Simulation summary

DFT-r2SCAN run on BaMgPt2In (space group I-4m2), on the lattice of BaMgPt2Al finished: phonon-induced electrical resistivity parallel to the basal plane at 300 K = 15.16 μΩ cm, phonon-limited resistivity along the c axis at 300 K = 16.58 μΩ cm, EPC constant λ = 0.327, electron MFP at 300 K = 9.929 nm